Within MACE-MPA-0 (machine-learned potential), Cd₂GeSe₄ (Ama2, #40) is found to have a volume of 29.1 Å³/atom.